Calculations on tetragonal RuSbO4 in I4_1md, no. 109 with r2SCAN and HSE06 yield a highest polar LO phonon frequency of 741 cm⁻¹.
With r²SCAN, we obtain for triclinic Y2GeO4(CO3) in P-1, no. 2 a highest polar LO phonon frequency of 1520 cm⁻¹.